Calculated properties

Crystal, Method, Remark, "Adsorption energy from the free atom, once it has entered or rearranged the surface [eV]"
single Rh atom adsorbed at the B step edge (triangular microfacet) of Zn(0001), r²SCAN+rVV10, "this method missed its lab check on metal adatoms; probably depends on the cell's size; one such structure, met by chance", -6.046
a single Ni adatom at a B step (with a triangular microfacet) of Au(111), r²SCAN+rVV10, "this method missed its lab check on metal adatoms; probably depends on the cell's size; one such structure, met by chance", -3.780
a single Ta adatom on Cu(110) under 1.5% of biaxial compression, r²SCAN+rVV10, "this method missed its lab check on metal adatoms; one such structure, met by chance", -6.033
isolated W adatom on monolayer WS2 under 1.5% biaxial tensile strain, r²SCAN+rVV10, "this method missed its lab check on metal adatoms; one such structure, met by chance", -3.973